CCr$_2$Sc$_2$Si$_2$ (space group No. 12), external pressure of 8 GPa | GGA-PBEsol | average DOS within approximately ±0.2 eV of the Fermi level 0.366 states/eV per atom
CoTiVO4 (space group Cm) | r²SCAN | average DOS within approximately ±0.2 eV of the Fermi level 0.279 states/eV per atom | maximum local spin moment 2.487 μ_B